| Crystal | Space group | Theory | Result |
|---|---|---|---|
| monoclinic Ca2Zn3Al | No. 8 | r²SCAN | modulus of rigidity (G) 33.2 GPa; Young's modulus 82.0 GPa; negative ratio of transverse to axial strain 0.23; ρ 3.97 g/cc; bulk modulus (K) 50.9 GPa; elastic anisotropy (universal index) 0.39 |
| ZnTi3N2 | P63/mmc | r²SCAN | compression modulus 176 GPa |
| triclinic In3GaSn3 | No. 2 | r²SCAN | average Bader charge of In 0.14 e; average Bader charge of Ga -0.08 e; average Bader charge of Sn -0.11 e |
| monoclinic PbCdI2Br2 | No. 12 | r²SCAN+rVV10 | theoretical energy band gap 2.9 eV |
| tetragonal Sc5NiAl4 | No. 123 | r²SCAN | Sc 3d PDOS per atom integrated over occupied states 2.0; occupied Sc 3d band centre relative to E_F -1.92 eV; Ni 3d PDOS per atom integrated over occupied states 8.8; occupied Ni 3d band centre relative to E_F -2.08 eV; Al 3p PDOS per atom integrated over occupied states 2.4; occupied Al 3p band centre relative to E_F -2.68 eV |
| monoclinic Sr3In2As4 | No. 12 | r²SCAN+rVV10 | atomic volume 30 Å³ per atom |
| Zr5Ru | P4/mmm | r²SCAN | colour parameter L* 78; color coordinate a* 0.00; b* value -1; C*_ab 1 |
| tetragonal CaPt4Ge2 | No. 136 | r²SCAN | R at λ = 450 nm 50 %; R at λ = 550 nm 59 %; R at λ = 633 nm 59 %; R at λ = 650 nm 59 % |